crystal, symmetry, system, method, calculated band gap [eV]
cadmium hexafluorozirconate, P-31c, "-1.5% biaxial strain in the (0001) plane, other dimensions held", hybrid DFT (HSE06), 8.08